Computed values

formula & symmetry & case & experiment & theory & remark & result \\
\hline
yttrium monoaluminate & No. 148 & at p = 4.5 GPa & YAlO3 (perovskite, Pnma) at ambient pressure: density 5.37 g/cm³ (single crystal) & DFT (PBEsol) & - & unit-cell parameter a 5.170 Å; lattice constant c 14.16 Å; crystallographic density D$_{x}$ 4.982 g cm⁻³; avg. NN distance r$_{NN}$ 1.951 Å; Y-site bond length averaged over the 6 nearest neighbours 2.256 Å \\
TaSi & P63/mmc & at 1.5 GPa & - & r2SCAN meta-GGA & - & volume 20.5 Å3/atom \\
Se2 Te2 V1 W1 & No. 187 & - & - & DFT (PBE) & doubtful: it includes the strain energy of another functional's geometry & formation energy from the elements -0.33 eV atom⁻¹ \\
Ge1 O6 Zr2 & No. 71 & - & - & DFT (PBE) & - & crystallographic density D$_{x}$ 6.088 g cm⁻³; avg. NN distance r$_{NN}$ 2.140 Å; unit-cell parameter a 3.556 Å; length of lattice vector b 5.043 Å; lattice constant c 10.68 Å; Ge-site bond length averaged over the 8 nearest neighbours 2.129 Å \\
indium monoarsenide & No. 123 & - & InAs (zincblende, F-43m): formation enthalpy -0.299 eV/atom (300 K) & MACE-MPA-0 (machine-learned potential) & - & formation energy from the elements 0.15 eV atom⁻¹ \\
Cu1 K1 S3 Zr1 & No. 63 & (100)-plane biaxial strain: +2% & - & DFT (PBE) & doubtful & hole effective mass m$_{h}$* harmonically averaged over directions 0.553 m_e \\
zinc-blende hafnium(III) nitride & - & - & - & PW91 & - & D(E) averaged from about 0.2 eV below to about 0.2 eV above E$_{F}$ 0.329 states/eV per atom; mean magnitude of the group velocity on the Fermi surface 7.295 10⁵ m/s \\
In6 N5 P1 & No. 156 & (0001)-plane biaxial strain: +1.6% & - & LAK & - & D(E) averaged from about 0.4 eV below to about 0.4 eV above E$_{F}$ 0.049 states/eV per atom \\